Computed values

Task: estimate the rev-vdW-DF2 on r2SCAN+rVV10 geometries result for one triplet O2 molecule in non-crystalline HfAl$_{2}$O$_{5}$ (bottleneck geometry for a single cell: centre to nearest atom of the empty glass 1.74 Å, shortest guest–glass separation O···Al 1.92 Å) (remark: not checked against measurements; a learned potential made the glass; bonds of the glass change; the search can miss sites where the gas takes an electron or reacts; for the intact gas, which may also react with the glass; what the saddle joins is unconfirmed; the gas is partly an ion, which semilocal DFT favours; some of the gas's spin passes to the glass; one of the path's saddles is unconfirmed, so the barrier may be too low; a lower path may be missing; the top is approximate, as no saddle converged).
Answer: permeation energy barrier ΔE$_{perm}$ (top of the easiest pathway through the glass, with the free gas as zero) 4.19 eV and diffusion barrier (highest point on the lowest-barrier path through the glass, relative to the lowest-energy site) 3.93 eV

Task: estimate the r2SCAN on r2SCAN+rVV10 geometries result for one Kr atom in non-crystalline SnO$_{2}$ (at one cell's bottleneck, in a ring of 6 Sn and 6 O atoms, centred 1.59 Å from the nearest atom of the undisturbed glass, closest contact Kr to O 2.48 Å) (remark: not checked against measurements; a learned potential made the glass; bonds of the glass change; a lower path may be missing).
Answer: permeation energy barrier ΔE$_{perm}$ (top of the easiest pathway through the glass, with the free gas as zero) 6.70 eV and diffusion barrier (highest point on the lowest-barrier path through the glass, relative to the lowest-energy site) 3.96 eV

Task: estimate the rev-vdW-DF2 on r2SCAN+rVV10 geometries result for one N2 molecule in amorphous ZrSiO4 (at one cell's bottleneck, in a ring of 5 Zr, 4 Si and 9 O atoms, centred 1.87 Å from the nearest atom of the undisturbed glass, closest contact N to O 2.45 Å) (remark: not checked against measurements; a learned potential made the glass; bonds of the glass change).
Answer: permeation energy barrier ΔE$_{perm}$ (top of the easiest pathway through the glass, with the free gas as zero) 1.47 eV and diffusion barrier (highest point on the lowest-barrier path through the glass, relative to the lowest-energy site) 1.06 eV

Task: estimate the r2SCAN+rVV10 result for one H2 molecule in non-crystalline GeSe$_{2}$ (bottleneck geometry for a single cell: centre to nearest atom of the empty glass 2.29 Å, shortest guest–glass separation H···Se 2.49 Å) (remark: not checked against measurements; a learned potential made the glass).
Answer: permeation energy barrier ΔE$_{perm}$ (top of the easiest pathway through the glass, with the free gas as zero) 0.42 eV, diffusion barrier (highest point on the lowest-barrier path through the glass, relative to the lowest-energy site) 0.54 eV and permeation-barrier zero-point correction ΔE$_{ZPE}$ 0.09 eV

Task: estimate the PBE0-D3(BJ) on r2SCAN+rVV10 geometries result for one HCl molecule in hydrogenated amorphous SiCN with 21 atomic percent hydrogen (simulated as Si$_{46}$N$_{32}$C$_{26}$H$_{28}$) (at one cell's bottleneck, in a ring of 10 Si, 6 C and 4 N atoms, centred 1.77 Å from the nearest atom of the undisturbed glass, closest contact H to H 1.42 Å) (remark: not checked against measurements; the glass is a bond-switching model; for the intact gas, which may also react with the glass).
Answer: permeation energy barrier ΔE$_{perm}$ (top of the easiest pathway through the glass, with the free gas as zero) 0.74 eV

Task: estimate the r2SCAN on r2SCAN+rVV10 geometries result for one He atom in non-crystalline Y$_{2}$O$_{3}$ (at one cell's bottleneck, in a ring of 3 Y and 3 O atoms, centred 1.68 Å from the nearest atom of the undisturbed glass, closest contact He to O 2.08 Å) (remark: not checked against measurements; a learned potential made the glass; bonds of the glass change).
Answer: permeation energy barrier ΔE$_{perm}$ (top of the easiest pathway through the glass, with the free gas as zero) 1.48 eV and diffusion barrier (highest point on the lowest-barrier path through the glass, relative to the lowest-energy site) 1.27 eV

Task: estimate the r2SCAN+rVV10 result for one Kr atom in non-crystalline La$_{2}$Si$_{2}$O$_{7}$ (bottleneck geometry for a single cell: centre to nearest atom of the empty glass 1.75 Å, shortest guest–glass separation Kr···O 2.71 Å) (remark: not checked against measurements; a learned potential made the glass; bonds of the glass change; what the saddle joins is unconfirmed; one of the path's saddles is unconfirmed, so the barrier may be too low; a lower path may be missing).
Answer: permeation energy barrier ΔE$_{perm}$ (top of the easiest pathway through the glass, with the free gas as zero) 3.33 eV, diffusion barrier (highest point on the lowest-barrier path through the glass, relative to the lowest-energy site) 2.76 eV and permeation-barrier zero-point correction ΔE$_{ZPE}$ 0.02 eV

Q: What does rev-vdW-DF2 on r2SCAN+rVV10 geometries give for one N2 molecule in non-crystalline Y$_{2}$Si$_{2}$O$_{7}$ (at one cell's bottleneck, in a ring of 3 Y, 2 Si and 5 O atoms, centred 1.74 Å from the nearest atom of the undisturbed glass, closest contact N to O 2.27 Å) (remark: not checked against measurements; a learned potential made the glass; bonds of the glass change; a lower path may be missing)?
A: The permeation energy barrier ΔE$_{perm}$ (top of the easiest pathway through the glass, with the free gas as zero) is 2.74 eV and the diffusion barrier (highest point on the lowest-barrier path through the glass, relative to the lowest-energy site) is 2.36 eV.

Task: estimate the PBE0-D3(BJ) on r2SCAN+rVV10 geometries result for one triplet O2 molecule in amorphous SiO_x (x = 1.75) in a supercell of composition Si$_{40}$O$_{70}$ (at one cell's bottleneck, in a ring of 7 Si and 7 O atoms, centred 1.99 Å from the nearest atom of the undisturbed glass, closest contact O to O 2.49 Å) (remark: not checked against measurements; the glass is a bond-switching model; the search can miss sites where the gas takes an electron or reacts).
Answer: permeation energy barrier ΔE$_{perm}$ (top of the easiest pathway through the glass, with the free gas as zero) 0.91 eV and diffusion barrier (highest point on the lowest-barrier path through the glass, relative to the lowest-energy site) 1.15 eV

Task: estimate the r2SCAN+rVV10 result for one He atom in non-crystalline GeO$_{2}$ (at one cell's bottleneck, in a ring of 8 Ge and 8 O atoms, centred 1.98 Å from the nearest atom of the undisturbed glass, closest contact He to O 2.28 Å) (remark: not checked against measurements; a learned potential made the glass).
Answer: permeation energy barrier ΔE$_{perm}$ (top of the easiest pathway through the glass, with the free gas as zero) 0.42 eV, diffusion barrier (highest point on the lowest-barrier path through the glass, relative to the lowest-energy site) 0.47 eV and permeation-barrier zero-point correction ΔE$_{ZPE}$ 0.05 eV

Task: estimate the r2SCAN on r2SCAN+rVV10 geometries result for one H2 molecule in non-crystalline Hf$_{2}$Si$_{2}$O$_{5}$N$_{2}$ (at one cell's bottleneck, in a ring of 3 Hf, 2 Si, 1 N and 4 O atoms, centred 1.57 Å from the nearest atom of the undisturbed glass, closest contact H to O 1.69 Å) (remark: not checked against measurements; a learned potential made the glass; bonds of the glass change).
Answer: permeation energy barrier ΔE$_{perm}$ (top of the easiest pathway through the glass, with the free gas as zero) 1.79 eV and diffusion barrier (highest point on the lowest-barrier path through the glass, relative to the lowest-energy site) 1.97 eV

Task: estimate the r2SCAN on r2SCAN+rVV10 geometries result for one triplet O2 molecule in Si$_{30}$B$_{8}$O$_{72}$ glass (a borosilicate with cation ratio B:Si = 4:15) (at one cell's bottleneck, in a ring of 6 Si, 2 B and 8 O atoms, centred 2.05 Å from the nearest atom of the undisturbed glass, closest contact O to O 2.43 Å) (remark: not checked against measurements; the glass is a bond-switching model; the search can miss sites where the gas takes an electron or reacts).
Answer: permeation energy barrier ΔE$_{perm}$ (top of the easiest pathway through the glass, with the free gas as zero) 0.99 eV and diffusion barrier (highest point on the lowest-barrier path through the glass, relative to the lowest-energy site) 1.10 eV

Task: estimate the rev-vdW-DF2 on r2SCAN+rVV10 geometries result for one Ne atom in non-crystalline Al$_{3}$O$_{3}$N (bottleneck geometry for a single cell: centre to nearest atom of the empty glass 1.84 Å, shortest guest–glass separation Ne···Al 2.04 Å) (remark: not checked against measurements; a learned potential made the glass; bonds of the glass change; what the saddle joins is unconfirmed; the barrier is only a lower bound for its path).
Answer: permeation energy barrier ΔE$_{perm}$ (top of the easiest pathway through the glass, with the free gas as zero) 3.35 eV and diffusion barrier (highest point on the lowest-barrier path through the glass, relative to the lowest-energy site) 2.52 eV

Task: estimate the PBE0-D3(BJ) on r2SCAN+rVV10 geometries result for one triplet O2 molecule in non-crystalline Al$_{2}$O$_{3}$ (bottleneck geometry for a single cell: centre to nearest atom of the empty glass 1.63 Å, shortest guest–glass separation O···Al 2.02 Å) (remark: not checked against measurements; a learned potential made the glass; bonds of the glass change; the search can miss sites where the gas takes an electron or reacts; for the intact gas, which may also react with the glass; what the saddle joins is unconfirmed; the gas is partly an ion, which semilocal DFT favours; some of the gas's spin passes to the glass; the barrier is only a lower bound for its path; a lower path may be missing; the top is approximate, as no saddle converged).
Answer: permeation energy barrier ΔE$_{perm}$ (top of the easiest pathway through the glass, with the free gas as zero) 4.83 eV and diffusion barrier (highest point on the lowest-barrier path through the glass, relative to the lowest-energy site) 4.25 eV

Q: What does rev-vdW-DF2 on r2SCAN+rVV10 geometries give for one N2 molecule in non-crystalline Sc$_{2}$O$_{3}$ (remark: not checked against measurements; a learned potential made the glass; for the intact gas, which may also react with the glass; in some cells a lower path may be missing, or the gas is partly an ion, which semilocal DFT favours, or one of the path's saddles is unconfirmed, so the barrier may be too low)?
A: The median of E$_{TS}$ − E$_{gas}$ for permeation over 5 cells (TS: highest point of the easiest path through the glass, gas: free-gas reference state) is 4.13 eV and the median migration energy E$_{m}$ of 5 model cells (deepest site to the peak of the lowest-barrier path across the glass) is 2.80 eV.

Task: estimate the rev-vdW-DF2 on r2SCAN+rVV10 geometries result for one Kr atom in OSG (SiCOH) with one methyl group per Si atom (modeled as Si$_{22}$C$_{22}$O$_{33}$H$_{66}$) (remark: not checked against measurements; the glass is a bond-switching model; in some cells the gas only turns or shifts at the saddle, or the top is approximate, as no saddle converged, or what the saddle joins is unconfirmed, or the barrier is only a lower bound for its path, or one of the path's saddles is unconfirmed, so the barrier may be too low).
Answer: median of E$_{TS}$ − E$_{gas}$ for permeation over 5 cells (TS: highest point of the easiest path through the glass, gas: free-gas reference state) 0.46 eV and median migration energy E$_{m}$ of 5 model cells (deepest site to the peak of the lowest-barrier path across the glass) 0.63 eV

Q: What does PBE0-D3(BJ) on r2SCAN+rVV10 geometries give for one CH4 molecule in amorphous GeS2 (at one cell's bottleneck, centred 2.38 Å from the nearest atom of the undisturbed glass, closest contact H to S 2.37 Å) (remark: not checked against measurements; a learned potential made the glass; the top is approximate, as no saddle converged)?
A: The permeation energy barrier ΔE$_{perm}$ (top of the easiest pathway through the glass, with the free gas as zero) is 0.74 eV and the diffusion barrier (highest point on the lowest-barrier path through the glass, relative to the lowest-energy site) is 0.98 eV.

Q: What does r2SCAN on r2SCAN+rVV10 geometries give for one triplet O2 molecule in non-crystalline MgAl$_{2}$O$_{4}$ (at one cell's bottleneck, in a ring of 3 Al, 2 Mg and 5 O atoms, centred 1.61 Å from the nearest atom of the undisturbed glass, closest contact O to O 2.21 Å) (remark: not checked against measurements; a learned potential made the glass; bonds of the glass change; the search can miss sites where the gas takes an electron or reacts; for the intact gas, which may also react with the glass; the gas is partly an ion, which semilocal DFT favours; a lower path may be missing)?
A: The permeation energy barrier ΔE$_{perm}$ (top of the easiest pathway through the glass, with the free gas as zero) is 3.48 eV and the diffusion barrier (highest point on the lowest-barrier path through the glass, relative to the lowest-energy site) is 2.83 eV.

Q: What does r2SCAN+rVV10 give for one CH4 molecule in non-crystalline TiSi$_{2}$O$_{6}$ (remark: not checked against measurements; a learned potential made the glass; in some cells a lower path may be missing)?
A: The median of E$_{TS}$ − E$_{gas}$ for permeation over 5 cells (TS: highest point of the easiest path through the glass, gas: free-gas reference state) is 1.80 eV and the permeation activation energy E$_{P}$ including zero-point energy (highest point of the easiest path across the glass, gas-phase reference, 5-cell median) is 1.94 eV.

Task: estimate the PBE0-D3(BJ) on r2SCAN+rVV10 geometries result for one Kr atom in amorphous Nb2O5 (at one cell's bottleneck, in a ring of 6 Nb and 6 O atoms, centred 2.06 Å from the nearest atom of the undisturbed glass, closest contact Kr to O 2.77 Å) (remark: not checked against measurements; a learned potential made the glass; bonds of the glass change).
Answer: permeation energy barrier ΔE$_{perm}$ (top of the easiest pathway through the glass, with the free gas as zero) 1.42 eV and diffusion barrier (highest point on the lowest-barrier path through the glass, relative to the lowest-energy site) 1.64 eV

Q: What does rev-vdW-DF2 on r2SCAN+rVV10 geometries give for one N2 molecule in non-crystalline Zr$_{2}$Al$_{2}$O$_{7}$ (at one cell's bottleneck, in a ring of 3 Al, 2 Zr and 5 O atoms, centred 1.27 Å from the nearest atom of the undisturbed glass, closest contact N to O 2.07 Å) (remark: not checked against measurements; a learned potential made the glass; bonds of the glass change; for the intact gas, which may also react with the glass; the gas is partly an ion, which semilocal DFT favours; one of the path's saddles is unconfirmed, so the barrier may be too low; a lower path may be missing)?
A: The permeation energy barrier ΔE$_{perm}$ (top of the easiest pathway through the glass, with the free gas as zero) is 5.00 eV and the diffusion barrier (highest point on the lowest-barrier path through the glass, relative to the lowest-energy site) is 2.35 eV.